Simulation summary

compound; space group; system; experiment; method; remark; surface formation energy [J/m2]
Mg2TlSn2As5; P1; (1-11) surface; -; r2SCAN+rVV10; may be polar; 0.8
Sc2HfWOs4; R-3m; (11-20) surface; -; DFT-r2SCAN; -; 2.7
In2SeS(011) surface; Pmn21, no. 31; -; -; r2SCAN+rVV10; perhaps lowered by a distortion; 0.6
La3Mg4Cd4Hf2Ta3O24(100) surface; P1, no. 1; -; -; DFT-r2SCAN; -; 1.3
Ba2Pt3Ag6Cd8(11-20) surface; R-3m, no. 166; -; -; DFT-r2SCAN; -; 0.8
fcc Pt(211) surface; -; -; Pt (Fm-3m): mean surface energy = 2.28 J/m² (polycrystal); DFT-r2SCAN; -; 1.9
ErPdGa2(021) surface; Cmcm, no. 63; -; -; DFT-r2SCAN; -; 1.5
LaCu16Hg7AlSi7Te32(001) surface; P-42m, no. 111; -; -; DFT-r2SCAN; may be polar; 0.4